Calculated properties

C1 N2 Ti2 V1 [I4mm] / PBEsol / lowest zone-center optical phonon frequency (negative if imaginary): 213.2 cm⁻¹